CaLaRu$_{2}$Sn$_{2}$ in P4mm by r2SCAN meta-GGA -> c-axis resistivity–mean free path product 36.15 10⁻¹⁶ Ω m²
CdGa$_{2}$SnAs$_{4}$ in I-42m by r2SCAN+D3(BJ) (remark: doubtful: it includes the strain energy of another functional's geometry) -> enthalpy of formation -0.29 eV per atom
RuPt in P4/mmm by AM05 -> mean atomic volume 14.0 Å³ per atom
Hf$_{4}$ZnCu in P4/mmm by vdW-DF-cx -> D(E) averaged from about 0.2 eV below to about 0.2 eV above E$_{F}$ 0.734 states/eV per atom
LiSn$_{2}$I$_{5}$ in C2, -1% [100] uniaxial strain by AM05 -> computed energy gap 1.19 eV
In$_{2}$Ga$_{3}$AlP$_{6}$ in P-4m2 by SG4 -> polycrystalline shear wave velocity 3.178 km/s, Debye temperature Θ$_{D}$ from the average sound velocity 377.8 K
CaOsRuO$_{6}$ in P312 by DFT-LDA -> net spin moment 0.00 Bohr magnetons per atom
L12 CrPt$_{3}$ in Pm-3m by HSEsol -> computed energy gap 0.00 eV
Mg2SnGeO6 in R3 by HSE06+BSE -> n(589 nm) with excitonic effects 1.954
YFe$_{2}$Ga$_{2}$C in P4/mmm, +1.5% equibiaxial strain in (001) by optB88-vdW -> mean atomic volume 13.9 Å³ per atom
Ti$_{2}$ZnGa in P4/mmm by r2SCAN+rVV10 -> mean atomic volume 15.2 Å³ per atom
Cd$_{4}$ZnS$_{4}$Se in R3m by r2SCAN meta-GGA -> computed energy gap 1.55 eV
Cu$_{2}$SnO$_{2}$ in C2/c by r2SCAN+rVV10 -> mean atomic volume 13.5 Å³ per atom
Zr3S2Se4 in R3, -2% uniaxial strain along [0001] by PET-OMat-S+D3(BJ) (machine-learned potential) -> softest optical mode frequency at q = 0 (negative if unstable) 70.43 cm-1
InGa$_{2}$AsSb$_{2}$ in P3m1 by DFT-LDA -> softest optical mode frequency at q = 0 (negative if unstable) 34.92 cm-1
NiPtCu8 in P4/m, +0.8% biaxial strain in the (001) plane by PET-MAD-S 1.6 (machine-learned potential) -> mean atomic volume 11.9 Å³ per atom
CdGa$_{4}$P$_{4}$S in R3m by HSE06 hybrid DFT (remark: doubtful: it includes the strain energy of another functional's geometry) -> enthalpy of formation -0.55 eV per atom
YCaGe2 in Amm2, orthorhombic by DFT (PBEsol) -> mean atomic volume 22.8 Å³ per atom
TiGeO4 in Cmmm, -1.5% uniaxial strain along [001] by DSH -> computed minimum direct band gap 3.789 eV
Mg3SSeTe in Imm2, orthorhombic by r2SCAN meta-GGA -> softest optical mode frequency at q = 0 (negative if unstable) 62.01 cm-1
BaCaZnS$_{3}$ in Cmcm by PET-OMat-S (machine-learned potential) -> mean atomic volume 25.2 Å³ per atom
ZnSiN$_{2}$ in R-3m, +2.4% [0001] uniaxial strain by HSE06@PBE -> computed minimum direct band gap 4.222 eV
SnPb$_{2}$O$_{6}$ in C2/m by N12 -> enthalpy of mixing ΔH$_{mix}$ from the C2/m end members PbO$_{2}$ and SnO$_{2}$ 5.556 meV atom⁻¹
Sr$_{2}$Bi$_{2}$O$_{7}$ in Imma by MACE-MPA-0 (machine-learned potential) -> enthalpy of formation -1.86 eV per atom